| crystal | symmetry | functional | electronic DOS at the Fermi energy [per eV per atom] |
|---|---|---|---|
| Ta2NbCr | P4/mmm, #123 | r2SCAN | 1.11 |
| Bi3Ni18AsS16 | I4/mmm, #139 | r2SCAN | 0.26 |